First-principles data

bare Si(100), with buckled dimers (p(2×2)), surface Si atom (bonded to 3 Si, and to Ti of the adsorbate; 0.4 Å below the adsorbate-free surface's top heavy atom) beside intact adsorbed TiI4, coverage 0.85 per nm² by r2SCAN ΔSCF on r2SCAN+rVV10 geometries (remark: its lab check passed, but had no case like this; at best metastable, as a reacted form is lower; less sure, as electrons probably drifted into a level that the hole pulls down) => core-level Si 2p3/2 binding energy (from the vacuum level of the adsorbate-free surface, calibrated to one measured line) 103.91 eV, core-level Si 2p3/2 binding-energy shift (relative to the substrate's own line) -0.33 eV, final-state (screening) part of the Si 2p3/2 shift (relative to the substrate's own line) 0.01 eV
bare monoclinic HfO2(-111), Si atom (in CH3Cl2Si; bonded to C and 2 Cl, and to O of the surface) of reacted SiMeCl3 (split into CH3Cl2Si (on Hf and O) and Cl (on Hf)), coverage 0.76 per nm² by r2SCAN ΔSCF on r2SCAN+rVV10 geometries (remark: its lab check passed, but had no case like this; other products may be lower) => core-level Si 2p3/2 binding energy (from the vacuum level of the adsorbate-free surface, calibrated to one measured line) 108.26 eV